DFT results

Crystal & Symmetry & Method & Result & expt. \\
\hline
AgBS2 & I-42d & r2SCAN & density 4.70 g/cc; energy relative to competing phases 44 meV atom⁻¹; E_coh per atom 4.07 eV atom⁻¹ & - \\
Pt2B & P63/mmc & rev-vdW-DF2 & density 17.27 g/cc; energy relative to competing phases 65 meV atom⁻¹; electronic density of states at the Fermi level N(E_F) 0.64 per eV per atom & - \\
Ag2In2TeSe3 & C2 & r²SCAN+rVV10 & density 5.79 g/cc; energy relative to competing phases 6 meV atom⁻¹; E_coh per atom 3.21 eV atom⁻¹ & - \\
ScAl2CON & R-3m & r2SCAN & density 3.51 g/cc; energy relative to competing phases 24 meV atom⁻¹; E_coh per atom 6.22 eV atom⁻¹ & - \\
CaLu2O4 & Pnma & r2SCAN & density 8.15 g/cc; energy relative to competing phases 35 meV atom⁻¹; E_coh per atom 6.76 eV atom⁻¹ & density = 8.09 g/cm³ (CaFe2O4 type, single crystal, X-ray diffraction) \\
Sc3N2 & R-3m & r2SCAN & density 3.80 g/cc; energy relative to competing phases 24 meV atom⁻¹; E_coh per atom 6.07 eV atom⁻¹; electronic density of states at the Fermi level N(E_F) 0.51 per eV per atom & - \\
Cd2AsI & Pna21 & r²SCAN+rVV10 & density 5.34 g/cc; energy relative to competing phases 18 meV atom⁻¹; E_coh per atom 2.14 eV atom⁻¹ & - \\
Ba3Pd4Tl7 & C2/m & r2SCAN & density 10.02 g/cc; energy relative to competing phases 20 meV atom⁻¹; E_coh per atom 3.10 eV atom⁻¹; electronic density of states at the Fermi level N(E_F) 0.48 per eV per atom & - \\
CaPdBi & Pnma & r²SCAN+rVV10 & density 8.28 g/cc; energy relative to competing phases -57 meV atom⁻¹; E_coh per atom 3.89 eV atom⁻¹; electronic density of states at the Fermi level N(E_F) 0.47 per eV per atom & - \\
Ag2CdGeS4 & I-4 & r²SCAN+rVV10 & density 4.84 g/cc; energy relative to competing phases -7 meV atom⁻¹; E_coh per atom 3.42 eV atom⁻¹ & Ag2CdGeS4 (orthorhombic): density = 4.827 g/cm³ (calculated from X-ray cell) \\
CaNiSiN & P4/nmm & r2SCAN & density 4.20 g/cc; energy relative to competing phases 4 meV atom⁻¹; E_coh per atom 5.06 eV atom⁻¹; electronic density of states at the Fermi level N(E_F) 0.23 per eV per atom & - \\
Ba3Er4O9 & R32 & r²SCANh & density 7.72 g/cc; energy relative to competing phases 11 meV atom⁻¹ & - \\
Gd2ZrO5 & C2/c & r2SCAN & density 7.17 g/cc; energy relative to competing phases 64 meV atom⁻¹; E_coh per atom 7.19 eV atom⁻¹ & - \\
CoSn(BO3)2 & R-3 & r²SCAN+U & density 5.08 g/cc; energy relative to competing phases -5 meV atom⁻¹ & - \\
Sr3AsP & Pnma & r2SCAN & density 3.93 g/cc; energy relative to competing phases -16 meV atom⁻¹; E_coh per atom 3.65 eV atom⁻¹ & - \\
chalcopyrite ZnSiP2 & I-42d & r2SCAN & density 3.41 g/cc; energy relative to competing phases -156 meV atom⁻¹; E_coh per atom 3.63 eV atom⁻¹ & density = 3.39 g/cm³ (X-ray) \\